According to r2SCAN meta-GGA, LaRh2As (No. 63) has an occupation n_5d per La atom of 2.0, a band center ε_5d − EF of occupied La states of -2.85 eV, an occupation n_4f per La atom of 0.2, a band center ε_4f − EF of occupied La states of -2.00 eV, an occupation n_4d per Rh atom of 8.3 and a band center ε_4d − EF of occupied Rh states of -2.81 eV.
At the r2SCAN meta-GGA level, La4AuN2 (No. 63) shows an occupation n_2p per N atom of 3.9 and a band center ε_2p − EF of occupied N states of -2.79 eV.
According to r2SCAN meta-GGA, Ba2Fe2OSe2F2 (No. 139) has an occupation n_5p per Ba atom of 6.0, a Ba 5p-band center vs. VBM (occupied states) of -12.83 eV, an occupation n_3d per Fe atom of 6.3, a Fe 3d-band center vs. VBM (occupied states) of -3.05 eV, an occupation n_2p per O atom of 5.2 and an O 2p-band center vs. VBM (occupied states) of -4.70 eV.
At the r2SCAN+rVV10 level, C12H7N3OS (No. 9) shows an occupation n_2p per C atom of 2.7, a C 2p-band center vs. VBM (occupied states) of -4.95 eV, an occupation n_1s per H atom of 0.7, a H 1s-band center vs. VBM (occupied states) of -5.58 eV, an occupation n_2p per O atom of 4.6 and an O 2p-band center vs. VBM (occupied states) of -3.64 eV.
At the r2SCAN+rVV10 level, C20H11ClN2O3 (No. 2) shows an occupation n_2p per N atom of 3.8, a N 2p-band center vs. VBM (occupied states) of -4.63 eV, an occupation n_3p per Cl atom of 5.1 and a Cl 3p-band center vs. VBM (occupied states) of -3.56 eV.
According to r2SCAN meta-GGA, TiAu9 (No. 12) has an occupation n_3d per Ti atom of 2.9, a band center ε_3d − EF of occupied Ti states of -2.26 eV, an occupation n_5d per Au atom of 9.7 and a band center ε_5d − EF of occupied Au states of -4.53 eV.
According to r2SCAN meta-GGA, Y2PdAu3 (Pmm2) has an occupation n_4d per Y atom of 2.0, a band center ε_4d − EF of occupied Y states of -2.80 eV, an occupation n_4d per Pd atom of 9.4, a band center ε_4d − EF of occupied Pd states of -2.90 eV, an occupation n_5d per Au atom of 9.6 and a band center ε_5d − EF of occupied Au states of -4.81 eV.
At the r2SCAN+rVV10 level, UOIBr (No. 7) shows an occupation n_5p per I atom of 5.1, an I 5p-band center vs. VBM (occupied states) of -2.28 eV, an occupation n_4p per Br atom of 5.2 and a Br 4p-band center vs. VBM (occupied states) of -3.10 eV.
At the r2SCAN meta-GGA level, Ce2UNpN4 (No. 10) shows an occupation n_5f per U atom of 2.7, a band center ε_5f − EF of occupied U states of -1.46 eV, an occupation n_6d per Np atom of 1.7, a band center ε_6d − EF of occupied Np states of -3.21 eV, an occupation n_5f per Np atom of 3.9 and a band center ε_5f − EF of occupied Np states of -1.27 eV.
At the r2SCAN+rVV10 level, C4H10ClNO3 (P21) shows an occupation n_2p per C atom of 2.6, a C 2p-band center vs. VBM (occupied states) of -4.83 eV, an occupation n_1s per H atom of 0.6, a H 1s-band center vs. VBM (occupied states) of -5.35 eV, an occupation n_2p per O atom of 4.6 and an O 2p-band center vs. VBM (occupied states) of -3.15 eV.
At the r2SCAN meta-GGA level, V3GeC (Cmcm) shows an occupation n_2p per C atom of 3.3 and a band center ε_2p − EF of occupied C states of -4.59 eV.
According to r2SCAN meta-GGA, YMo2Ga2 (No. 139) has an occupation n_4d per Y atom of 2.1, a band center ε_4d − EF of occupied Y states of -2.47 eV, an occupation n_4d per Mo atom of 5.3, a band center ε_4d − EF of occupied Mo states of -2.37 eV, an occupation n_4s per Ga atom of 1.0 and a band center ε_4s − EF of occupied Ga states of -7.31 eV.